{"formula": "complex between the products WH4(O) and HF of the gas-phase WH3(O)F + H2 protolysis", "case": "multiplicity: singlet", "xc": "ωB97X-D3(BJ)", "entropy minus the summed entropies of the isolated reactants, all at 1 bar and 298 K [J/(mol K)]": -98.5, "overall charge on the first reactant's atoms by Hirshfeld (stockholder) partitioning [e]": -0.12}
{"formula": "precursor complex in the gas-phase ligand metathesis of PtF6 with Al(CH3)2Cl giving PtClF5 and Al(CH3)2F", "case": "on the triplet surface", "xc": "ωB97X-D3(BJ)", "entropy minus the summed entropies of the isolated reactants, all at 1 bar and 298 K [J/(mol K)]": -143.6, "fluorine–aluminum interatomic distance for the additional bond joining the reactants [Å]": 1.93, "Mayer bond order of the additional F–Al bond between the two reactants": 0.48, "overall charge on the first reactant's atoms by Hirshfeld (stockholder) partitioning [e]": -0.19, "net spin population (α − β) on the first reactant moiety": 1.01}